Formula, System, Theory, Remark, Equilibrium defect charge state across the full band gap of Si0.5Ge0.5 [e]
"interstitial oxygen near the SiO2-on-Si0.5Ge0.5(001) interface, Si0.5Ge0.5 strained to Si", "depth 0.8 Å in Si0.5Ge0.5 (interface 2), 2-fold Si coordination for q = 0, 2-fold for q = -2", TASK, one site in one model; shallow levels aren't counted; the defect moves or rebonds away from this site, 0.00